formula & case & functional & remark & lowest-energy charge state with the Fermi level at the In$_{0.5}$Ga$_{0.5}$As valence band edge [e] & q (E$_{F}$ at In$_{0.5}$Ga$_{0.5}$As CBM) [e] \\
\hline
Ge on Ga's site with added H near the interface of Al2O3 on cation-terminated In0.5Ga0.5As(001) & 3.6 Å into the In0.5Ga0.5As from interface 1, the upper cation-terminated (001) face of In0.5Ga0.5As against Al2O3 & TASK & one site in one model; shallow levels aren't counted; the passivant doesn't stay bonded at the defect; includes a wider rearrangement of the stack & 2 & 0.00 \\